At the one-shot HSE06 on r2SCAN+rVV10 orbitals and geometries level, a free-standing (001) film of 2 cation layers cut from polar orthorhombic (Pca21) ZrO2 (polar axis c, with 1 × (F⁻ added on the positive face and O replaced by F on the negative face) per 27 Å² cell, faces named by its polarization as cut) (remark: not checked against measurements; the film left that phase as it relaxed, and what it became depends on the search; rough, as the bare film leaves this phase) shows an energy change from the bare film (per pair of charges put on the faces, taking up HF and giving off H2O, negative if favorable) of -1.546 eV.
At the LAK on r2SCAN geometries level, an O atom (bonded to 2 In and 2 Zn; 3.97 Å from the defect) at an O vacancy holding one H (charge -1; as H on metal; the missing O was bonded to 1 In and 3 Zn; nearest metals In at 1.9 Å, Zn at 1.9 Å, Zn at 2.3 Å, Zn at 2.4 Å and Zn at 3.6 Å) in amorphous indium-zinc oxide (1:2 In:Zn) (remark: such values missed their lab check; a learned potential made the glass; it may ionize in a larger cell; metals trap two of the electrons, and in HSE06 such forms are almost never as stable as charge +1) shows a quadrupole coupling C_Q of ¹⁷O of 3.57 MHz.
At the r2SCAN+rVV10 level, H2O adsorbed on α-cristobalite SiO2(101) with 4.9 OCH3 per nm² (coverage 0.61 per nm², intact) (remark: at best metastable, as a reacted form is lower in r2SCAN+rVV10) shows a shortest hydrogen bond (O-H···O, from the adsorbate's H to the acceptor) of 1.90 Å and a largest change in O-H bond length on adsorption of 0.008 Å.
At the r2SCAN+rVV10 level, a Si monomer on Ir(111) shows a distance to the nearest Ir atom (at the easiest hop's saddle) of 2.30 Å, a height above the clean surface's outermost atom (at the easiest hop's saddle) of 1.86 Å, a Bader charge (at the easiest hop's saddle) of 1.05 e and a magnitude of its Hirshfeld spin moment (at the easiest hop's saddle) of 0.00 μB.
According to ωB97M-V//ωB97X-D3(BJ), the gas-phase dissociation OCH2CF3⁺ (rearranged) → CF3CH2⁺ (rearranged) + O (parent molecule: 2,2,2-trifluoroethoxyl radical) (remark: not checked against measurements) has a dissociation energy at 0 K of 5.03 eV.
At the r2SCAN ΔSCF on r2SCAN+rVV10 geometries level, an N atom (bonded to H and 2 C, and to Al of the surface) of intact adsorbed HNEt2 on clean NiAl(110) surface (surface coverage 1.08 nm⁻²) (remark: not checked against measurements) shows a core-level N 1s binding-energy shift (relative to N bonded to H and 2 C in gaseous HNEt2, after adding the adsorbate-free surface's work function) of 0.36 eV, an initial-state part of the N 1s shift (relative to N bonded to H and 2 C in gaseous HNEt2, after adding the adsorbate-free surface's work function) of 2.94 eV and a final-state (screening) part of the N 1s shift (relative to N bonded to H and 2 C in gaseous HNEt2, after adding the adsorbate-free surface's work function) of -2.58 eV.
According to DFT (r2SCAN), the point defect C_i in β-trisilicon tetranitride (ground-state structure at each charge state q) (remark: not checked against measurements) has a lowest principal value of the elastic dipole (positive if it expands the crystal) (charge -2, Fermi level at the valence band top) of -1.9 eV, a middle principal value of the elastic dipole (positive if it expands the crystal) (charge -2, Fermi level at the valence band top) of 19.7 eV and a highest principal value of the elastic dipole (positive if it expands the crystal) (charge -2, Fermi level at the valence band top) of 21.1 eV.
According to HSE06-D3(BJ)//r2SCAN+rVV10, the reaction Ru(tmm)(CO)3 → Ru(tmm)(CO)2* + CO (Ru(tmm)(CO)3 = tricarbonyl(trimethylenemethane)ruthenium) at a full inhibitor layer of (dimethylamino)trimethylsilane (bound by SiMe3(NMe2) + H* → SiC3H9* + C2H7N; 2.7 per nm²), less one molecule per cell, on amorphous MoO3 with 4.1 OH per nm² (a model of molybdenum's native oxide) (1.46 nm² cell) (remark: not checked against measurements; a structure isn't fully relaxed; from a constrained structure, not a true saddle; one patch of a glass that a learned potential made) has an activation barrier (from the adsorbed state) of 2.10 eV.
According to LAK on r2SCAN geometries, an O atom (bonded to 3 Ga at 1.84 to 1.93 Å) in reduced-density amorphous InGaZnO4 (ρ = 5.24 g cm⁻³) (sample 3, generated by quenching, no defect introduced) (remark: such values missed their lab check; a learned potential made the glass) has a quadrupole coupling C_Q of ¹⁷O of 5.45 MHz.
At the LAK on r2SCAN geometries level, a hydroxyl's O at interstitial H (charge -1; with two electrons trapped on metals) in a-InGaZnO (In:Ga:Zn = 3:1:1) (remark: such values missed their lab check; a learned potential made the glass; most sites may ionize in a larger cell; most sites include a lasting rearrangement of the glass; most sites are probably less stable than at charge +1) shows a size of the quadrupole coupling C_Q of ¹⁷O (mean over 15 sites) of 6.18 MHz, a size of the quadrupole coupling C_Q of ¹⁷O (lowest of 15 sites) of 3.16 MHz, a size of the quadrupole coupling C_Q of ¹⁷O (highest of 15 sites) of 7.18 MHz, a scatter (1σ) of the size of the quadrupole coupling C_Q of ¹⁷O (over 15 sites) of 1.09 MHz, a size of the quadrupole coupling C_Q of ¹⁷O (mean over the 5 sites where it's bonded to 2 In) of 6.63 MHz and a size of the quadrupole coupling C_Q of ¹⁷O (mean over the 3 sites where it's bonded to 2 In and 1 Zn) of 5.28 MHz.
At the HSE06 on r2SCAN+rVV10 geometries level, Mg in place of Ti at the head-to-tail 90° domain wall on (101) in tetragonal PbTiO3 (charge -2, defect at (0.5, 0.5, 0.5) of the non-polar parent's cell, one defect per 89 Å² of wall) (remark: not checked against measurements; the periodic cell distorts the wall's potential step; uncorrected for its images' field, which can attract the wall) shows a binding energy to the wall (positive if they attract) of 0.137 eV and a size of its energy difference between the two domains of 0.010 eV.
At the DFT-PBEsol level, the (321) twin grain boundary of β-Sn (remark: the same calculation in r2SCAN missed its lab check; the boundary is a wide layer; sensitive to the k-points) shows a grain boundary energy of 0.271 J/m².
According to HSE06-D3(BJ) on r2SCAN+rVV10 geometries, an antiparallel bilayer of HfSe2 on ZrSe2 in AbC AcB stacking (sites lettered from the bottom, anions in capitals, strained to a common lattice) (remark: not checked against measurements) has an electrostatic potential step (vacuum above minus below) of 74.3 mV.
According to r2SCAN on r2SCAN+rVV10 geometries, intact adsorbed InCl3 on amorphous Al2O3 surface with OH at an areal density of 7.2 nm⁻² (surface coverage 0.90 nm⁻²) (remark: one small patch, and a learned potential made the glass; the surface is metastable, as it has a lower form; a bond of the surface opens) has a shift of the vacuum level by the adsorbate (relative to the adsorbate-free surface) of 1.10 eV.
At the scalar-relativistic r2SCAN level, the P–Sn pair (neutral atoms, isolated) (different orbitals for different spins, lowest state found) shows a net number of unpaired spins (0.6 Å apart) of 1, a net number of unpaired spins (0.7 Å apart) of 1, a net number of unpaired spins (0.8 Å apart) of 1, a net number of unpaired spins (0.9 Å apart) of 1, a net number of unpaired spins (1 Å apart) of 1 and a net number of unpaired spins (1.1 Å apart) of 1.
At the r2SCAN+rVV10 level, a Pca2_1 HfO2 (001) slab in vacuum (6 cation layers) (spontaneous polarization along c, positive termination takes up 1 OH⁻ and negative termination 1 H⁺, both per 26 Å²) (remark: not checked against measurements; sensitive to the arrangement of H; the k-mesh can miss a band edge) shows an ionisation energy (polarization's positive face) of 6.49 eV, an ionisation energy (polarization's negative face) of 6.39 eV, an electron affinity (polarization's positive face) of 2.52 eV, an electron affinity (polarization's negative face) of 2.41 eV and a theoretical band gap (counting any surface states) of 3.98 eV.
According to r2SCAN-D4/SMD//B3LYP-D4, the aqueous cleavage of the In-N bond of In(OH)2(H2O)-NH2 (a cluster model of InN) by HCl (3 further explicit waters, etchant at 1 mol/L, its parts already together, a path on which the metal first binds the new group) (remark: this method missed its lab check; the metal has fewer neighbors than in many solids, so may react far more easily than its film; the metal may hold too few waters; ωB97M-V's barriers on metals are below measured ones) has a Gibbs energy barrier at 25 °C (largest rise from the reactants or any minimum reached first) of 47.4 kJ/mol and a log10 of the Eyring rate per bond in s⁻¹ (25 °C, 1 mol/L of preassociated etchant) of 4.5.
At the optB88-vdW//r2SCAN+rVV10 level, the reaction MoO2Cl2 → MoOCl2* + O* at a full inhibitor layer of bis(dimethylamino)dimethylsilane (bound by SiMe2(NMe2)2 → SiC6H17N2* + ½ H2; 1.9 per nm²) on Ru(0001) (clean surface) (supercell area of 1.57 nm²) (remark: not checked against measurements; the inhibitors move aside, over an unknown barrier) shows a reaction energy (from the separated reactants to the adsorbed products) of -1.93 eV.
According to DFT (r2SCAN), titanium(III) nitride (TiN) (Fm-3m) (stretched along [221], otherwise unconstrained) (remark: past the first instability in r2SCAN) has a stiffness of the softest long-wavelength acoustic wave (at 15% tensile strain) of 48.2 GPa and a stiffness of the softest long-wavelength acoustic wave (at 22.5% tensile strain) of -3.0 GPa.
At the ωB97X-D3(BJ) level, the transition state of the gas-phase ligand exchange Pt(CH3)3Cp + SiH2Cl2 → Pt(CH3)2CpCl + SiH2ClCH3 (S = 0 pathway) shows a magnitude of the imaginary frequency of 110 cm-1 and a total Hirshfeld charge on the first reactant's atoms of 0.58 e.
According to HSE06 on r2SCAN geometries, an In atom (neighbours O at 2.14, 2.15, 2.18 and 2.21 Å; nearest metal In at 3.09 Å; 1.96 Å from the defect) with the most spin in its sphere at an O vacancy (charge +1; the missing O was bonded to 2 In and 1 Zn; nearest metals In at 2.0 Å, Zn at 2.1 Å, In at 2.2 Å, Ga at 3.5 Å and In at 3.5 Å) in a-InGaZnO (In:Ga:Zn = 4:2:3) (remark: a learned potential made the glass; it may ionize in a larger cell; this form is never the stable one in HSE06) has a net s spin on the atom (in its PAW sphere) of 0.122 electrons, a net p spin on the atom (in its PAW sphere) of 0.049 electrons and a net d spin on the atom (in its PAW sphere) of 0.007 electrons.
According to DFT-PBEsol, an O vacancy in a sandwich of monoclinic HfO2(001) between TiN(111) electrodes (2.1 Å from the outermost atomic plane of the electrode at interface 1, coordinated by 2 Hf and 1 Ti, 6.3×10¹³ cm⁻²) (remark: one site in one model; not checked against measurements) has a formation energy at the electrode's Fermi level (against O2 molecules) of 5.84 eV, a scavenging energy to move this site's O into the electrode (negative if favourable) (on an inner site of the electrode's N, which is pushed towards the interface or into it) of 5.68 eV, a scavenging energy to move this site's O into the electrode (negative if favourable) (in a vacancy of N that the electrode already has) of 1.28 eV and an energy to move this site's O to the nearer interface (negative if favourable) of 0.72 eV.
At the r2SCAN+rVV10 level, the (0001) surface of wurtzite (P63mc) AlN (with water at a chemical potential of -1.0 eV from a free molecule's energy at 0 K, lowest termination found, mean of both sides, with OH⁻ added on the polarization's positive face and H⁺ added on its negative one) (remark: not checked against measurements) shows a water coverage of 4.5 H2O per nm².
At the LAK level, ReCoB (Pnma) (r2SCAN-relaxed structure, b < a < c) shows a ballistic conductance per area (across the (111) plane) of 0.638 ×10¹⁵ S/m².